Simulation summary

| Crystal | Symmetry | Case | Functional | Remark | Result |
|---|---|---|---|---|---|
| monoclinic ZrO$_{2}$ | P2$_{1}$/c | La-Ti pair (La$_\text{Zr}$–Ti$_\text{Zr}$) | HSE06 | the host may rearrange around La_Zr–Ti_Zr(+2); the host may rearrange around La_Zr(+1) | binding energy (positive if they attract) (La_Zr(+1) + Ti_Zr(+1) → La_Zr–Ti_Zr(+2)) 0.47 eV |
| HfZrO4 | Pc | W on Hf's site next to Y on Zr's site, an ordered alloy | r2SCAN | some electrons of W_Hf–Y_Zr(-5) may be the host's own; some electrons of W_Hf(-4) may be the host's own | binding energy (positive if they attract) (W_Hf(-4) + Y_Zr(-1) → W_Hf–Y_Zr(-5)) -0.35 eV |
| baddeleyite-type HfO$_{2}$ | - | C-Cu pair (C$_\text{O}$–Cu$_\text{i}$) | HSE06 | the host may rearrange around C_O–Cu_i(-3); a level of C_O–Cu_i may be missing | binding energy (positive if they attract) (C_O(-2) + Cu_i(-1) → C_O–Cu_i(-3)) 0.58 eV |
| α-quartz SiO$_{2}$ | - | N-Li pair (N$_\text{O}$–Li$_\text{i}$) | r2SCAN | - | binding energy (positive if they attract) (N_O(0) + Li_i(+1) → N_O–Li_i(+1)) 0.15 eV; binding energy (positive if they attract) (N_O(-1) + Li_i(+1) → N_O–Li_i(0)) 1.54 eV |